Calculated properties

formula	symmetry	case	experimental value	method	result
α-PtO2	P-3m1	-	-	DFT (r2SCAN)	magnetization M 0.0 μB per atom
CaGa2Se4	I-4	-	-	hybrid DFT (HSE06)	computed energy band gap 3.3 eV
RbLaMg7As6	R3	-	-	hybrid DFT (HSE06)	computed smallest direct gap 1.96 eV
Ta2Nb4OsAu2	I4/mmm	-	-	DFT (r2SCAN)	magnetization M 0.0 μB per atom
AgNiCl3	R-3	-	-	DFT (r2SCAN)	max. atomic moment 1.59 μ_B; magnetic polarization J 0.00 T; magnetic energy difference ΔE = E_other − EFM (lowest-energy other order) -2 meV per magnetic atom
OsTeS	P2_13	-	-	vdW-DF3-opt2	formation energy from the elements -0.2 eV atom⁻¹
S2O3Cl4	P-1	-	-	r²SCAN+D4	volumetric mass density 2.25 g/cm³; formation energy ΔEcp relative to the most competing phases 71 meV atom⁻¹
PtSi4P2	C2/m	-	-	hybrid DFT (HSE06)	computed energy band gap 0.0 eV
Mn4AsTe3	P-6m2	double counting: following, kelvin: 600	-	PBEsol+DMFT at 600 K, paramagnetic	DMFT bandgap Eg in the PM phase 0.0 eV; largest long-lived local moment of the paramagnet along a single axis from dynamical mean-field theory 4.7 μ_B; maximum DMFT instantaneous local moment √⟨m_z²⟩ 4.73 μ_B
Ba3Y2Fe3O12	P1	-	-	r²SCAN+U	mean atomic volume 14 Å3/atom
CrN	P2_1/m	-	CrN (B1, Fm-3m): density 6.1 g/cm³ (X-ray density); CrN (NaCl type, Fm-3m): cohesive energy 5.14 eV per atom	DFT (r2SCAN)	volumetric mass density 5.08 g/cm³; formation energy ΔEcp relative to the most competing phases 239 meV atom⁻¹; cohesive energy per atom 4.76 eV atom⁻¹; DOS(EF) 0.04 per eV per atom
LaNi8	R-3m	u: 7.4, double counting: fixed, kelvin: 600	-	PBEsol+DMFT at 600 K with U = 7.4 eV and a fixed double counting	magnetic-ion PDOS normalized to the total DOS at the poorer DMFT gap edge (0 when the gap is absent or determined by a wide band) 0.0 %
K6Na5Al3H18	Cmmm	-	-	DFT (r2SCAN)	volumetric mass density 1.42 g/cm³; formation energy ΔEcp relative to the most competing phases 73 meV atom⁻¹; cohesive energy per atom 2.23 eV atom⁻¹
Pb3Mo2F12	P-6	-	-	DFT-PBEsol	volumetric mass density 5.53 g/cm³
Mn2ScNbO6	R3	-	-	DFT (r2SCAN)	max. atomic moment 4.09 μ_B; magnetic polarization J 0.00 T; magnetic energy difference ΔE = E_other − EFM (lowest-energy other order) -47.1 meV per magnetic atom
CuRhTiO4	Imma	-	-	DFT (r2SCAN)	mean atomic volume 11 Å3/atom